crystal & symmetry & method & calculated minimum direct energy gap [eV] \\
\hline
PSeBr & #14 & r2SCAN+rVV10 & 2.07 \\